First-principles data

When Cu2MgSnS4 [I-42m] (carriers: holes, per-atom: 0.1) is calculated with PBEsol, the superconducting transition temperature at a doping of 0.1 holes per atom is 0.0 K, the superconducting transition temperature from anisotropic theory with 0.1 holes per atom is 0.0 K, the λ at 0.1 holes/atom is 0.20 and the logarithmically averaged phonon frequency ω_ln for hole doping of 0.1 per atom is 13.7 meV.
We ran r2SCAN on HfTe4 [P21/m] and found that its modulus of rigidity (G) is 13 GPa and its Young's modulus (Y) is 30 GPa.
When Sc2Ni4Ga3 [R-3m, No. 166] is calculated with r2SCAN (remark: the magnetic order is undecided), the net spin moment is 0.11 μB/atom.
We ran r2SCAN on GePN3 [Cc, No. 9] and found that its density is 4.03 g/cc, its energy relative to competing phases is 28 meV/atom and its E_coh is 4.60 eV atom⁻¹.
When BaSrMgWO6 [F-43m, No. 216] is calculated with r2SCAN, the modulus of rigidity (G) is 87 GPa and the Young's modulus (Y) is 217 GPa.
When CdIn2GeN4 [Pmn21, No. 31] is calculated with the Wannier-Mott model (on r²SCAN's masses and permittivity) (remark: by the Wannier-Mott model), the E_b (lowest singlet exciton, G0W0 QP levels) is 0.016 eV.
We ran Boltzmann equation in r²SCAN+U on LiNiVO4 [P4122] (temperature: 300) (remark: without scattering by spins) and found that its Tr(κ_ph)/3 at room temperature from the phonon Boltzmann equation at the r2SCAN+U level is 6.12 W m⁻¹ K⁻¹, its lattice thermal conductivity κ_l along the lowest-conductivity direction, calculated with r²SCAN+U at room temperature is 6.04 W m⁻¹ K⁻¹ and its κ_L,max/κ_L,min at room temperature from the r²SCAN+U phonon BTE is 1.04.
We ran the Bethe-Salpeter equation (on r²SCAN's bands) on Li4NH [I41/a, No. 88] and found that its BSE-calculated electron–hole binding energy of the lowest-lying spin-singlet exciton is 0.483 eV, its first bright exciton energy above S_1 is 71 meV, its energy spacing from the lowest singlet exciton (S_1) to the first nondark one is 71 meV, its first bright exciton's total oscillator strength is 2.21 per nm³ and its lowest bright exciton oscillator strength for optimally polarised light is 3.3 per nm³.
We ran r2SCAN on Ag2NiF6(101) surface [P42/mnm, No. 136] and found that its surface energy γ is 0.46 J/m^2.
We ran r2SCAN on TiNi6Ga(111) surface [P4/mmm, No. 123] and found that its surface energy γ is 2.46 J/m^2.
When ZnAl10O16 [R3m, No. 160] is calculated with r2SCAN, the ΔE_f is -3.17 eV atom⁻¹.
We ran r²SCAN+U on ZnNi9O10 [P-1, No. 2] and found that its phonon mean free path at 50% cumulative lattice thermal conductivity at room temperature (BTE, r2SCAN+U) is 89.2 nm, its relative weight of four-phonon processes in the scattering of heat-conducting phonons at room temperature (r2SCAN+U Boltzmann transport) is 5.9 % and its increase in κ_L for isotopically pure versus natural material at room temperature in r2SCAN+U is 2.6 %.